Compound; Space group; Case; Method; Remark; Ionization potential [eV]
BN (boron nitride); P6̄m2, #187; ultrathin sheet, number of layers: 2; LDA; doubtful; 6.13